When copper on the silicon site in quartz (SiO2) (P3_221) (charge -2, spin 1/2, about C2 symmetry, nucleus: Si with 4 O at 1.56 to 1.65 Å, 3.12 Å from the atom with the most spin, mean of 2 alike) is calculated with HSE06 (remark: the isotropic part lacks core polarization), the principal ²⁹Si hyperfine value (smallest in size) is -2.79 MHz, the principal ²⁹Si hyperfine value (middle in size) is -3.75 MHz and the principal ²⁹Si hyperfine value (largest in size) is -5.33 MHz.

We ran TASK on r2SCAN geometries on 4H-SiC (space group P6₃mc) with 1.56% of the Si atoms replaced by B (7.6×10²⁰ cm⁻³) (r2SCAN cell dimensions of the dopant-free crystal, periodic neutral dopants, h site 4-fold coordinated by C, local point group 3m, spin-orbit effects excluded) (remark: not checked against measurements; another form is close in energy, and other methods may prefer it) and found that its Fermi level below the valence band edge is 0.132 eV and its Fermi level below the conduction band edge is 3.046 eV.

When the reaction Ru(tmm)(CO)3 → Ru(tmm)(CO)2* + CO (Ru(tmm)(CO)3 = tricarbonyl(trimethylenemethane)ruthenium) at a full inhibitor layer of aniline (bound by aniline + OH* → C6H6N* + H2O; 4.2 per nm²) on Cu2O(100) with bridging OH at an areal density of 5.6/nm², standing in for copper's native oxide (1.43 nm² periodic slab model) is calculated with r2SCAN+rVV10 (remark: not checked against measurements; from a constrained structure, not a true saddle), the transition-state energy (relative to the separated reactants) is 3.68 eV, the activation barrier (from the adsorbed state) is 4.20 eV and the shift of the transition-state energy by the inhibitor (inhibited less uninhibited surface, each at its best site) is 3.21 eV.

We ran ωB97M-V//ωB97X-D3(BJ) on the gas-phase dissociation Cr(PF3) → Cr + PF3 (remark: not checked against measurements) and found that its bond dissociation energy at 0 K is -0.02 eV.

When inward diffusion of H at the Ru(10-10) surface (1.4 H atoms/nm², from its most stable site on the surface to that up to 2.15 Å deep, no tunneling) is calculated with r2SCAN+rVV10 + harmonic transition-state theory on rescaled rev-vdW-DF2 geometries and vibrations, the log10 of the rate constant in s⁻¹ (200 °C) is -0.8, the log10 of the rate constant in s⁻¹ (300 °C) is 1.6 and the log10 of the rate constant in s⁻¹ (400 °C) is 3.3.

When anti-CdI2-type Ti2O (P-3m1) (r2SCAN structure) is calculated with LAK, the ballistic conductance per area (across the (0001) plane) is 0.580 ×10¹⁵ S/m², the ballistic conductance per area (across the (10-10) plane) is 0.402 ×10¹⁵ S/m², the ballistic conductance per area (across the (11-20) plane) is 0.392 ×10¹⁵ S/m² and the ballistic conductance per area (across the (10-11) plane) is 0.435 ×10¹⁵ S/m².

When tetragonal LuNi2Ge2 (lutetium nickel germanide) (I4/mmm) ((111)-oriented single crystal, current in the (111) plane at 90° to [1-10], completely diffuse boundary scattering at the surfaces) is calculated with r2SCAN + a Boltzmann size-effect model (remark: not checked against measurements; its bulk resistivity comes from a calculation that missed its lab check), the square-wire resistivity at 295 K (5 nm wide) is 31.2 μΩ cm, the square-wire resistivity at 295 K (10 nm wide) is 23.9 μΩ cm and the square-wire resistivity at 295 K (20 nm wide) is 20.2 μΩ cm.

When a surface N atom (bonded to Si, and to Mo of the adsorbate; 0.6 Å below the adsorbate-free surface's top heavy atom) beside reacted MoF6 (split into F5Mo (on N) and F (on Si)) on a-Si3N4 with 4.3 NH2 sites and 4.3 NH sites per nm² of surface (at a coverage of 0.86/nm²) is calculated with PBEsol ΔSCF on r2SCAN+rVV10 geometries (remark: its lab check passed, but had no case like this; one small patch, and a learned potential made the glass; the surface is metastable, as it has a lower form; other products may be lower; less sure, as electrons probably drifted into a level that the hole pulls down), the core-level N 1s binding energy (from the vacuum level of the adsorbate-free surface, calibrated to one measured line) is 401.50 eV and the core-level N 1s binding-energy shift (relative to the substrate's own line) is 0.34 eV.

We ran HSE06 on r2SCAN geometries on an In atom (bonded to 5 O; 3.29 Å from the defect) at interstitial H (charge +1; as a hydroxyl; nearest metals Zn at 2.5 Å, Zn at 2.7 Å, Ga at 2.8 Å, In at 2.8 Å and In at 2.9 Å) in amorphous In-Ga-Zn oxide (In:Ga:Zn = 2:2:1) (remark: such values missed their lab check, which had only other elements; a learned potential made the glass) and found that its quadrupole coupling C_Q of ¹¹⁵In is 156 MHz.

When the gas-phase reaction AlMe2 → AlMe + Me is calculated with a collision-limit estimate on r2SCAN-D4//PBE0-D3(BJ) (remark: not checked against measurements), the log10 of an upper bound on the high-pressure rate constant in s⁻¹ (200 °C) is -5.3, the log10 of an upper bound on the high-pressure rate constant in s⁻¹ (300 °C) is -1.4 and the log10 of an upper bound on the high-pressure rate constant in s⁻¹ (400 °C) is 1.3.

When an ordered monolayer of the phosphonic acid C4H11O3P (R-PO(OH)2 → RPO3H* + ½ H2, R = butyl) on bare Ta(110) surface is calculated with r2SCAN+rVV10 on rev-vdW-DF2 geometries (remark: not checked against measurements; a small difference, which magnifies errors; at one density or more, a proton has passed between the heads, so the equation gives their average form), the reaction energy per added molecule (on going from 4.35 to 5.21 per nm², negative if favourable) is -2.3 eV.

When the reaction H* + H* → H2(g) (recombinative desorption) at two bonded surface atoms (Ge-H and Ge-H) on (110) face of silicon capped with hydrogen atoms (1.25 nm² simulation cell) is calculated with HSE06-D3(BJ)//r2SCAN+rVV10 with a ωB97M-V cluster correction (remark: r2SCAN+rVV10 missed its lab check on barriers; a higher saddle may lie on the way; other bonds change too; the surface rearranged as it relaxed), the activation barrier is 2.69 eV and the reverse barrier (from the adsorbed products) is 1.18 eV.